substitutional Ag on the Rh site at the Σ3 (111)[1-10] symmetric tilt grain boundary of CsCl-type RhAl, one solute atom per 0.61 nm²
functional: r2SCAN
remark: not checked against measurements
E_seg at the most stable segregation site, relative to a substitutional site in bulk RhAl (negative if bound): -1.29 eV